Simulation summary

Task: estimate the r2SCAN meta-GGA result for CaNiBi (F-43m, No. 216).
Answer: ρ 7.35 g cm⁻³, energy above the lowest-energy combination of other phases 206 meV per atom, energy of cohesion 3.43 eV per atom and D(EF) 0.96 per eV per atom

Q: What does r2SCAN+rVV10 give for O3-NaRhO₂ (R-3m, No. 166)?
A: The ρ is 6.18 g cm⁻³, the energy above the lowest-energy combination of other phases is -83 meV per atom and the energy of cohesion is 4.55 eV per atom.

Q: What does r2SCAN meta-GGA give for AgScS2 (Fd-3m)?
A: The ρ is 4.64 g cm⁻³ and the energy above the lowest-energy combination of other phases is 34 meV per atom.

Task: estimate the r2SCAN meta-GGA result for Ga₂SiAs₂ (Imm2, No. 44).
Answer: ρ 4.75 g cm⁻³, energy above the lowest-energy combination of other phases 38 meV per atom and energy of cohesion 3.54 eV per atom

Q: What does r2SCAN meta-GGA give for LiBeAlF6 (P1)?
A: The ρ is 2.34 g cm⁻³, the energy above the lowest-energy combination of other phases is 92 meV per atom and the energy of cohesion is 5.09 eV per atom.

Task: estimate the r2SCAN meta-GGA result for TiMoH3 (P4/nmm).
Answer: ρ 6.11 g cm⁻³, energy above the lowest-energy combination of other phases 16 meV per atom, energy of cohesion 3.78 eV per atom and D(EF) 0.37 per eV per atom

Task: estimate the r2SCAN+rVV10 result for ThSiI (P-3m1).
Answer: ρ 7.26 g cm⁻³, energy above the lowest-energy combination of other phases -59 meV per atom, energy of cohesion 5.29 eV per atom and D(EF) 0.273 per eV per atom

Task: estimate the r2SCAN meta-GGA result for ZrGa2Al (I4/mmm).
Answer: ρ 6.30 g cm⁻³, energy of cohesion 4.24 eV per atom and D(EF) 0.241 per eV per atom

Task: estimate the r2SCAN meta-GGA result for LiNiN (P-6m2, No. 187).
Answer: ρ 3.48 g cm⁻³ and energy of cohesion 3.75 eV per atom

Q: What does r2SCAN meta-GGA give for Cs4GeBr3Cl3 (R3c)?
A: The ρ is 3.49 g cm⁻³, the energy above the lowest-energy combination of other phases is 11 meV per atom and the energy of cohesion is 3.11 eV per atom.

Q: What does r2SCAN+rVV10 give for Cs3Rb(O2)2 (C2)?
A: The ρ is 4.64 g cm⁻³, the energy above the lowest-energy combination of other phases is 15 meV per atom and the energy of cohesion is 3.02 eV per atom.

Task: estimate the r2SCAN meta-GGA result for NdTbO₃ (P3m1, No. 156).
Answer: ρ 7.98 g cm⁻³ and energy above the lowest-energy combination of other phases 34 meV per atom

Q: What does r2SCAN+rVV10 give for Na₄SnSb₃ (Pmm2, No. 25)?
A: The ρ is 4.60 g cm⁻³, the energy above the lowest-energy combination of other phases is 40 meV per atom, the energy of cohesion is 2.44 eV per atom and the D(EF) is 0.16 per eV per atom.

Task: estimate the r2SCAN+rVV10 result for defect chalcopyrite HgAl₂Te₄.
Answer: ρ 5.65 g cm⁻³, energy above the lowest-energy combination of other phases -28 meV per atom and energy of cohesion 3.06 eV per atom
In the lab, it shows a density of 5.81 g/cm³ (defect chalcopyrite, structure assignment marked uncertain).

Q: What does r2SCAN meta-GGA give for sulvanite Cu₃NbTe₄?
A: The ρ is 6.22 g cm⁻³, the energy above the lowest-energy combination of other phases is -101 meV per atom and the energy of cohesion is 3.76 eV per atom.

Q: What does r2SCAN+rVV10 give for MoP2 (C2/m)?
A: The ρ is 6.01 g cm⁻³, the energy above the lowest-energy combination of other phases is 34 meV per atom, the energy of cohesion is 4.91 eV per atom and the D(EF) is 0.21 per eV per atom.

Task: estimate the r2SCAN meta-GGA result for ZrMoB₂ (Amm2, No. 38).
Answer: ρ 7.40 g cm⁻³, energy of cohesion 6.64 eV per atom and D(EF) 0.147 per eV per atom

Q: What does r2SCAN meta-GGA give for K₂PdSe₂ (Cmc2₁, No. 36)?
A: The ρ is 4.07 g cm⁻³, the energy above the lowest-energy combination of other phases is 18 meV per atom and the energy of cohesion is 3.21 eV per atom.

Q: What does DFT (PBEsol) give for Au₂GaAl₃ (P-4m2, No. 115)?
A: The ρ is 8.33 g cm⁻³ and the D(EF) is 0.30 per eV per atom.

Q: What does r2SCAN+rVV10 give for SrPbS₂ (I4₁/amd, No. 141)?
A: The ρ is 5.57 g cm⁻³, the energy above the lowest-energy combination of other phases is 7 meV per atom and the energy of cohesion is 4.38 eV per atom.

Q: What does r2SCAN+rVV10 give for (NO₂F)(ClF₅) (Cmc2₁, No. 36)?
A: The ρ is 2.45 g cm⁻³, the energy above the lowest-energy combination of other phases is 5 meV per atom and the energy of cohesion is 2.35 eV per atom.

Task: estimate the r2SCAN+rVV10 result for CoCuSi₂ (Fm-3m, No. 225).
Answer: ρ 6.64 g cm⁻³, energy above the lowest-energy combination of other phases 396 meV per atom, energy of cohesion 4.62 eV per atom and D(EF) 0.19 per eV per atom

Q: What does r2SCAN meta-GGA give for SrHg₂F₄ (R-3m, No. 166)?
A: The ρ is 7.15 g cm⁻³, the energy above the lowest-energy combination of other phases is 57 meV per atom and the energy of cohesion is 3.43 eV per atom.

Task: estimate the r2SCAN+rVV10 result for BaMgBiAs (Imm2, No. 44).
Answer: ρ 6.12 g cm⁻³, energy of cohesion 3.42 eV per atom and D(EF) 0.03 per eV per atom